Simulation summary

| Formula | Space group | Functional | Remark | Electrons' part of the Pockels coefficient (r63) [pm/V] | Electrons' part of the Pockels coefficient (r41) [pm/V] |
|---|---|---|---|---|---|
| As2 Ba4 S1 | I-42d, tetragonal | r2SCAN and r2SCAN+rVV10 | signs depend on the cell's orientation | -0.87 | -0.84 |